First-principles data

Formula	Space group	Theory	Remark	Result
Ba2Zn3Se5	Cmcm	r2SCAN	-	net magnetization 0.00 μB/atom
MgMn2P4Rh2	P2_1/m	r2SCAN+rVV10	-	site magnetic moment (max.) 2.89 Bohr magnetons; net magnetization 0.00 T; absolute spin polarisation at the Fermi level 0.00 %; E(lowest non-FM order) − E(FM) -92 meV per magnetic atom
dilithium selenide	C2/m	r2SCAN	-	net magnetization 0.00 μB/atom
As4Cu3W	P2/m	r2SCAN+rVV10	-	ΔH_f 0.00 eV per atom
F2Ru3Se5	Pca2_1	r2SCAN+rVV10	-	ΔH_f -0.85 eV per atom
Ca2La4N6Ni3	I4mm	r2SCAN	-	ΔH_f -1.11 eV per atom
F6FeMn	P-3	r2SCAN+U	-	rigidity modulus 33 GPa; Young's modulus 76 GPa
LiHg2GaS4	I-4	r2SCAN+rVV10	-	rigidity modulus 19 GPa; Young's modulus 51 GPa
B2FeO6Ti	Immm	r2SCAN+U	-	crystallographic density D_x 3.71 g/cm^3; E_hull (compound itself excluded from the hull) 145 meV/atom
Co4In3Pd2Sc3	P-3m1	r2SCAN	-	rigidity modulus 64 GPa; Young's modulus 163 GPa
Cu2IrO5	P2_1/c	r2SCAN	the magnetic order is undecided	net magnetization 0.00 μB/atom
Bi3Fe	Pnma	r2SCAN+rVV10	-	net magnetization 0.00 μB/atom
Co2F7Ga	C222_1	r2SCAN+U	-	crystallographic density D_x 4.65 g/cm^3; E_hull (compound itself excluded from the hull) 21 meV/atom
O7Ru2Zr	P2/c	r2SCAN+rVV10	-	cell volume per atom 10.7 Å³ per atom
Mn3Nb12Ru	Pm-3m	r2SCAN	-	net magnetization 0.07 μB/atom
sodium orthostannate	P-42_1c	r2SCAN	-	bulk elastic modulus 51 GPa
CrCoAl2	P4/mmm	r2SCAN	the magnetic order is undecided	site magnetic moment (max.) 3.18 Bohr magnetons; net magnetization 0.00 T; absolute spin polarisation at the Fermi level 0.00 %; E(lowest non-FM order) − E(FM) -132 meV per magnetic atom
AlMg2NbO6	Pna2_1	r2SCAN	-	bulk elastic modulus 157 GPa
O6SiV2	C2/c	r2SCAN+U	-	site magnetic moment (max.) 0.69 Bohr magnetons; net magnetization 0.00 T; E(lowest non-FM order) − E(FM) -5 meV per magnetic atom
Ag2C2F12FeO4Sb	Cm	r2SCAN+rVV10	-	crystallographic density D_x 3.38 g/cm^3; E_hull (compound itself excluded from the hull) 62 meV/atom; E_coh 4.21 eV per atom
Co2Pt8Be7Ga3	Pmmm	r2SCAN	-	rigidity modulus 74 GPa; Young's modulus 199 GPa
Ti8C3N4	C2/m	r2SCAN+DMFT at 600 K with a fixed double counting, paramagnetic	-	DMFT spectral gap in the paramagnetic state 0.0 eV; DMFT quasiparticle mass enhancement m*/m_b 1.13; largest DMFT instantaneous local moment m_inst along the spin quantisation axis 1.49 Bohr magnetons; maximum single-axis long-lived local moment of the paramagnetic phase from DMFT 0.03 Bohr magnetons
InS5TbZr	P-1	r2SCAN+rVV10	4f moments left out	net magnetization 0.00 μB/atom
Ba2HMn2P3	Cmcm	r2SCAN	-	net magnetization 0.00 μB/atom